First-principles data

monoclinic C13H13OP (Pc, #7)
functional: r2SCAN+rVV10
mean atoms-in-molecules (AIM) charge on C: -0.14 e
mean atoms-in-molecules (AIM) charge on H: 0.02 e
mean atoms-in-molecules (AIM) charge on P: 3.15 e
mean atoms-in-molecules (AIM) charge on O: -1.52 e

orthorhombic LaPd10Pt2 intermetallic (Fmmm, #69)
functional: DFT (r2SCAN)
mean atoms-in-molecules (AIM) charge on La: 1.76 e
mean atoms-in-molecules (AIM) charge on Pd: -0.11 e
mean atoms-in-molecules (AIM) charge on Pt: -0.31 e

Zr3ZnAl3Ge2 (P-62m)
functional: DFT (r2SCAN)
mean atoms-in-molecules (AIM) charge on Zr: 1.27 e
mean atoms-in-molecules (AIM) charge on Zn: -2.06 e
mean atoms-in-molecules (AIM) charge on Al: 0.96 e
mean atoms-in-molecules (AIM) charge on Ge: -2.31 e

orthorhombic La4NiAu3 intermetallic (Pmm2, #25)
functional: DFT (r2SCAN)
mean atoms-in-molecules (AIM) charge on La: 1.41 e
mean atoms-in-molecules (AIM) charge on Ni: -1.19 e
mean atoms-in-molecules (AIM) charge on Au: -1.48 e